According to MACE-MPA-0 (machine-learned potential), PdCo3 (R-3m) has a Hill-averaged shear modulus G_H of 95.39 GPa, a polycrystalline Young's modulus (Hill) of 244.9 GPa, a C11 of 334.4 GPa, a C12 of 135.5 GPa, a C13 of 97.64 GPa and a C33 of 366.1 GPa.
At the DFT (PBEsol) level, ordered MgS0.6Se0.4 (Cm) shows a ρ of 2.607 g/cm3, a mean nearest-neighbor separation of 2.471 angstrom, a unit-cell edge length a of 13.53 angstrom, a lattice constant b of 4.077 angstrom, a unit cell dimension c of 9.983 angstrom and an angle between the a and c axes of the conventional cell of 119.6 degrees.
At the WC level, LiPSe2 (Cc) ((100) in-plane biaxial strain of +2.4%, no out-of-plane cell relaxation) shows a calculated energy band gap of 1.03 eV.
At the BLYP level, Ba2SnGeF12 (C2/m) shows a hole eff. mass (directional harmonic avg.) of 3.617 mₑ.
According to DFT (PBEsol), SnGe (P63/mmc) (remark: doubtful: it relaxed to a cell whose proportions differ from the given one's by over 8%) has an average DOS within approximately ±0.2 eV of the Fermi level of 0.529 states/eV per atom and a ΔE relative to P3m1 of 62.56 meV per atom.
At the DFT (PBEsol) level, Ti2Nb2MoN5 (Cm) ((001) biaxial strain, ε = +2.4%) shows a mean atomic volume of 10.2 Å³/atom.
According to DFT (PBE), AgCuIn2Se2S2 (P-4) ((100) biaxial strain, ε = -0.8%) has a unit cell dimension c of 11.64 angstrom, a ρ of 5.158 g/cm3, a mean nearest-neighbor separation of 2.454 angstrom, a minimum distance from Se to its nearest neighbors of 2.472 angstrom, a longest Se bond length in the first coordination shell of 2.640 angstrom and an ε_zz (z normal to the (100) plane) of 1.096 %.
According to DFT (PBE), Ba3SrZr2Pb2O12 (I4mm) (remark: doubtful: it includes the strain energy of another functional's geometry) has a formation energy per atom of -2.46 eV atom⁻¹.
At the PET-OMat-S (machine-learned potential) level, Ga4AlP2As3 (R3m) shows a formation energy per atom of -0.39 eV atom⁻¹.
At the DFT (PBE) level, YScNb2O8 (P1) (under uniaxial strain of -1.5% in the [010] direction) shows a longest Y bond length in the first coordination shell of 2.383 angstrom and an avg. transverse strain ε_T of 0.394 %.
According to DFT (PBE), Sc2S3 (C2/m) (-0.5% uniaxial strain along [010]) has a mean atomic volume of 21.3 Å³/atom.
At the rSCAN level, a sheet of SnPtS4 shows an E_vac − E_CBM of 4.94 eV.
According to WC, PbCaTi2O6 (I-42m) (remark: doubtful: it includes the strain energy of another functional's geometry) has a formation energy per atom of -2.99 eV atom⁻¹.
At the PET-OMat-S (machine-learned potential) level, LiIn (Pm-3m) shows a longitudinal sound speed in the polycrystalline material of 3.261 km/s, a transverse elastic wave velocity in the polycrystal of 1.914 km/s and a Debye temperature (elastic) of 233.7 K.
At the DFT (PBE) level, TaTiSi2 (P21/m) shows an average Ta-site bond length (7 nearest neighbors) of 2.647 angstrom.
According to PET-OMat-S (machine-learned potential), TiWNb5Ru7 (Amm2) has a minimum optical phonon frequency ω_min at the Γ point (imaginary modes negative) of -70.20 cm⁻¹.
According to PBE0, luzonite-type Ga3InP4 (P-43m) has a calculated E_g (direct) of 2.777 eV.
According to DFT (PBE), CaZrAs2 (R-3m) has a ρ of 5.039 g/cm3, a mean nearest-neighbor separation of 2.808 angstrom, a unit-cell edge length a of 3.961 angstrom, a unit cell dimension c of 20.46 angstrom and an average As-site bond length (6 nearest neighbors) of 2.855 angstrom.
According to HSE06@PBE, PbSiC2 (P3m1) has a calculated E_g (direct) of 1.111 eV.
According to DFT (PBE), ordered Cd0.5Zn0.5S (P3m1) (under uniaxial strain of +1.5% in the [1-100] direction) (remark: without LO-TO splitting) has a highest Γ-point phonon frequency of 308 cm⁻¹.
According to DFT (PBE), TiNiAl2 (Fm-3m) (4.5 GPa) has a mean atomic volume of 13.7 Å³/atom.
According to DFT (PBE), GaAlNP (P3m1) (+1.5% shear strain between [11-20] and [1-100]) has a strain energy per atom of 0.531 meV per atom and a τ of 0.782 GPa.
According to r2SCAN meta-GGA, Fe5Co2Pt2Ni (P4/mmm) (+2% [110] uniaxial strain, lateral dimensions fixed) has a net magnetic moment μ of 1.98 Bohr magnetons per atom.
At the DFT (PBE) level, InGaP2 (Pmn21) shows a mean atomic volume of 24.0 Å³/atom.